Task: estimate the HSE03 result for a 2D sheet of ordered W<sub>0.5</sub>Mo<sub>0.5</sub>Te<sub>2</sub> (both in-plane lattice constants changed by -1.2%).
Answer: CBM depth below vacuum 3.5 eV